LDA run on In2GaN3 in C2221, O_N (next to 1 Ga and 3 In), 1 in 12 finished: calculated gap between filled and empty levels = 0.000 eV
r2SCAN run on PbCd3S4(010) in Cm, 6.3 Å film finished: surface energy = 0.35 J/m²
r2SCAN run on Li2ZnSiS2Te2 in C2 finished: volume = 23.4 Å³ per atom
PET-OMat-S (machine-learned potential) run on Sc3Pt2Al in Immm finished: bulk modulus = 106 GPa
HISS run on Hf7C3 in R-3m, neutral V_Hf (site 2 of 4), 30-atom cell finished: density of states within about 0.4 eV of the Fermi level = 0.449 states/eV per atom
r2SCAN run on VMnRuCo(110) in F-43m, 4.1 Å film (remark: doubtful) finished: work function = 4.39 eV
optPBE-vdW run on CaRhCoP2(100) in I-4m2, 3.9 Å film finished: net magnetic moment = 0.00 μB per atom
LDA run on Hf4Co7Ge6 in Im-3m, vanadium on the cobalt site (6-fold site), 1 in 14 finished: density of states within about 0.4 eV of the Fermi level = 0.528 states/eV per atom
r²SCAN+D3(BJ)-ATM run on SrTcO3(100) in C2/m, 18.2 Å film finished: electron affinity = 3.08 eV
r2SCAN run on PtZn3 in Pmmn, (100) surface, 4.4 Å film finished: calculated band gap = 0.00 eV
PBEsol run on Pt3Zn2(110) in P4/mmm, 4.0 Å film finished: density of states within about 0.2 eV of the Fermi level = 0.602 states/eV per atom
rev-vdW-DF2 run on MgYAg6 in C2/m, Ta_Y, 1 in 4 (remark: doubtful: it includes the strain energy of another functional's geometry) finished: substitution energy = 2.71 eV
mBEEF run on YAgHfS4 in Imma (remark: doubtful: it includes the strain energy of another functional's geometry) finished: formation energy = -1.64 eV per atom
r²SCAN+rVV10 run on TiNb2Sb in P42/mmc, Pb substituting for Sb, 1 in 8 finished: substitution energy = 1.42 eV
PBEsol run on HfPt2NiSi4 in Pm, Ge_Si (next to 2 Ni), 1 in 16 finished: density of states within about 0.4 eV of the Fermi level = 0.362 states/eV per atom
PBEsol run on Pd2AgGa, (110)-cut slab, about 8 Å thick, with Li for the outermost Ag finished: mean distance to the nearest neighbour = 2.576 Å, height between the outermost atoms = 6.555 Å, distance from a replaced site to the nearest atom of the rest of the film = 2.798 Å
LDA run on HfMn2P2(100) in I4/mmm, 3.8 Å film finished: calculated band gap = 0.00 eV
HSE06 run on ScRu6P4 in P-6m2, neutral Ru_P (6-fold site), 33-atom cell finished: density of states within about 0.4 eV of the Fermi level = 0.309 states/eV per atom
r²SCAN+rVV10 run on VFe2Ni in P4/mmm, neutral H_i, 32-atom cell, from the pure elements (remark: doubtful: it includes the strain energy of another functional's geometry) finished: formation energy = -0.01 eV
PBEsol run on ordered Sc0.75Ga0.25N in C2/m, Ge_Ga, 1 in 4 finished: substitution energy = 1.10 eV
HSE06 run on SrPb2Se3 in Immm finished: calculated band gap = 1.76 eV
PET-OMat-S (machine-learned potential) run on Sc3AgAl3Ge2 in P-62m (remark: without LO-TO splitting) finished: highest zone-center phonon frequency = 308 cm⁻¹
PBEsol+DMFT run on YFe4As2(100) in P42/mnm, 7.1 Å film finished: largest lasting moment of a d shell in the paramagnet = 1.925 μB, largest instantaneous moment of a d shell = 2.406 μB
HSE03 run on La4Ag3Cu in P4/mmm, (110) surface, 13.1 Å film finished: calculated band gap = 0.00 eV
PBEsol run on TiIrZn2 in P21/m finished: volume = 14.1 Å³ per atom
MACE-MPA-0+D3(BJ) (machine-learned potential) run on BiTe2 in C2/m finished: volume = 32.8 Å³ per atom
PBEsol run on Mg2PdAu3Zn10 in Cm finished: density of states within about 0.4 eV of the Fermi level = 0.285 states/eV per atom
r2SCAN run on Li4MoO5 in P-1, H_O (site 2 of 5), 1 in 20 finished: net spin moment of the cell = 1 μB
MACE-MPA-0 (machine-learned potential) run on TiCoIr in Imma finished: volume = 14.0 Å³ per atom
r2SCAN run on MgNb3O8 in Cm, Cl_O (site 2 of 8), 4.17% Cl (remark: doubtful: the cells may differ in a second way, such as a distortion that only some of them made, so their differences needn't come from the stated change) finished: density of states within about 0.4 eV of the Fermi level = 0.182 states/eV per atom
r2SCAN run on LaYCoIn in Cmc21 finished: formation energy = -0.27 eV per atom
vdW-DF-C09 run on InGaPAs in P2221, Sb substituting for As, 1 in 8 (remark: doubtful: it includes the strain energy of another functional's geometry) finished: substitution energy = 0.58 eV